Calculated properties

When SrTlB2O6 (space group R-3, No. 148) is calculated with MACE-MPA-0 (machine-learned potential), the bulk modulus is 72 GPa.